Simulation summary

amorphous gallium zinc oxide with an atomic Ga:Zn ratio of 1:1, O atom (bonded to 3 Ga and 1 Zn at 1.83 to 2.21 Å), non-defective cell, melt-quench realization 3 by r2SCAN with semicore states (remark: such values missed their lab check; a learned potential made the glass; the sign means little, as η is near 1) => quadrupole coupling C_Q of ¹⁷O -3.02 MHz
amorphous In-Ga-Zn oxide (In:Ga:Zn = 5:1:3), O atom (bonded to 3 In and 1 Zn; 2.56 Å from the defect) at an O vacancy with one H 2.5 Å away (charge -1; as H on metal; the missing O was bonded to 2 In, 1 Ga and 1 Zn; the metals nearest to the vacant site are In at 1.8 Å, In at 1.9 Å, In at 2.7 Å, In at 3.3 Å and Ga at 3.6 Å) by HSE06 on r2SCAN geometries (remark: such values missed their lab check; a learned potential made the glass; it may ionize in a larger cell; metals trap two of the electrons, and in HSE06 such forms are almost never as stable as charge +1) => quadrupole coupling C_Q of ¹⁷O 1.55 MHz